Simulation summary

## reaction Rh(C2H4)2(acac)* → Rh(C2H4)(acac)* + C2H4* on Rh(211) precovered with 7.9 NH per nm², 1.78 nm² cell, acac: acetylacetonate
RPBE//rev-vdW-DF2 results
remark: a lower path, on which other bonds change too, may exist; the reactant is unbound in this method, so this means little
activation energy from the adsorbed reactant: 1.75 eV

## SiH2I2(ads) → SiH2I(ads) + I(ads) on CoSi2(111) (Si termination, Cl precoverage 9.0 nm⁻²), cell cross-section 1.12 nm^2
RPBE//rev-vdW-DF2 results
remark: the surface itself rearranges; may include a further rebuilding of the surface; only an estimate, as no saddle converged; the reactant is unbound in this method, so this means little; the top lies below the separated reactants or products
activation energy from the adsorbed reactant: 2.81 eV

## reaction Sc(N(CH3)2)* → Sc* + N(CH3)2* on Sc/Si-terminated ScSi(010) (axes c < a < b)
RPBE//rev-vdW-DF2 results
remark: only an estimate, as no saddle converged
activation energy from the adsorbed reactant: 1.13 eV

## Al(CH3)F(a) → Al(CH3)(a) + F(a) on the Al-terminated (100) face of NiAl
r2SCAN+rVV10//rev-vdW-DF2 results
remark: the same calculation in rev-vdW-DF2 missed its lab check
activation energy from the adsorbed reactant: 0.51 eV

## reaction Ru(Me-amd)2(CO)2* → Ru(CH3NC(CH3)NCH2)(Me-amd)(CO)2* + H* on Ru(0001) precovered with 1.9 Me-amd per nm², 1.59 nm² cell, Me-amd: N,N'-dimethylacetamidinate
RPBE//rev-vdW-DF2 results
remark: the reactant is unbound in this method, so this means little
activation energy from the adsorbed reactant: 0.49 eV

## reaction cyclo[CH2CH2CH2CH2CH2]* → cyclo[CH2CH2CH2CH2CH]* + H* on Mo/Si-terminated tetragonal MoSi2(110)
rev-vdW-DF2 results
remark: this method missed its lab check
activation energy from the adsorbed reactant: 0.97 eV
energy of the activated complex relative to the reactant in the gas phase: 0.34 eV

## C2H5* → C2H4* + H* over the clean Al-terminated D023-ZrAl3(110) surface
optB88-vdW//rev-vdW-DF2 results
remark: the same calculation in rev-vdW-DF2 missed its lab check
activation energy from the adsorbed reactant: 1.28 eV

## reaction Al(iPr-amd)(C2H5)2* → Al(iPr-amd)(C2H5)* + C2H5* on Al-terminated Ni2Al3(10-11), iPr-amd: N,N'-diisopropylacetamidinate
r2SCAN+rVV10//rev-vdW-DF2 results
remark: the same calculation in rev-vdW-DF2 missed its lab check
activation energy from the adsorbed reactant: 1.03 eV
energy of the activated complex relative to the reactant in the gas phase: -0.88 eV